Computed values

Compound & Symmetry & Method & Electrical resistivity at 300 K [uOhm cm] & lab value \\
\hline
D019 GaTi$_3$ & - & r2SCAN & 51.0 & - \\
intermetallic LuGa$_3$ & Pm$\bar{3}$m & r2SCAN & 13.0 & resistivity 11.2 μΩ cm (AuCu3 type, single crystal, 300 K, four-probe dc) \\
intermetallic SrAuIn$_3$ & I4mm & r2SCAN & 15.0 & - \\
L21 InAu$_2$Sc & - & r2SCAN & 23.0 & - \\